OH-covered monoclinic HfO2(-111) (2.3 terminal OH nm⁻², 2.3 bridging OH nm⁻²), band of the antisymmetric deformation of CH3 bonded to C (2 modes per cell) at the reacting site after the step OH* + EtSH → SEt* + H2O, cell area 1.3 nm² / r2SCAN+rVV10 (remark: such values missed their lab check in r2SCAN+rVV10; the product may have lower forms) / harmonic wavenumber of the band's lowest mode 1469 cm-1 / harmonic wavenumber of the band's highest mode 1476 cm-1 / harmonic wavenumber (as seen by a field normal to the surface) 1469 cm-1 / harmonic wavenumber (as seen by a field parallel to the surface) 1475 cm-1
OH-terminated α-cristobalite SiO2(101) with 4.9 single Si-OH groups per nm², band of the umbrella of CH3 bonded to Si (mixed with the rock of CH3 bonded to N; 2 modes per cell) at the reacting site after the step O-H* + SiMe2(NMe2)2 → O-SiMe2(NMe2)* + HNMe2, cell area 1.6 nm² / r2SCAN+rVV10 (remark: such values missed their lab check in r2SCAN+rVV10; the product may have lower forms) / harmonic wavenumber of the band's lowest mode 1272 cm-1 / harmonic wavenumber of the band's highest mode 1277 cm-1
otherwise H-terminated Si(110), band of the antisymmetric deformation of SiH3 bonded to Si (2 modes per cell) at the reacting site before the step SiH3* → SiH* + H2(g) (at two bonded surface atoms (Si-SiH3 and Si-H)), cell area 1.3 nm² / r2SCAN+rVV10 / harmonic wavenumber of the band's lowest mode 935 cm-1 / harmonic wavenumber of the band's highest mode 944 cm-1
hydroxylated bixbyite-phase In2O3(111) with 3.4 × 10¹⁴ bridging OH per cm², band of the bend of OH bonded to three In (the higher in wavenumber of 2 such; 3 modes per cell), cell area 1.8 nm² / r2SCAN+rVV10 (remark: such values missed their lab check in r2SCAN+rVV10) / harmonic wavenumber of the band's lowest mode 642 cm-1 / harmonic wavenumber of the band's highest mode 678 cm-1